Simulation summary

a bilayer of H-MoSTe (Te-Mo-S from the bottom) on MoSe2 midway between AbA BcB and AbA CaC stacking, sites lettered from the bottom, anions in capitals, strained to a common lattice; optB86b-vdW (remark: not checked against measurements; sensitive to the choice of valence shells); energy relative to AbA BcB stacking: 11.97 meV per unit cell; interlayer distance between facing atomic planes: 3.486 Å
a bilayer of H-WSeTe (Se-W-Te from the bottom) with its upper layer shifted 5/6 of the cell's long diagonal from AbA AbA stacking, sites lettered from the bottom, anions in capitals, AbA BcB is at 1/3; r²SCAN+rVV10 (remark: not checked against measurements); energy relative to AbA BcB stacking: 50.66 meV per unit cell; interlayer distance between facing atomic planes: 3.790 Å; electrostatic potential jump from the vacuum below to the vacuum above: 1407.6 mV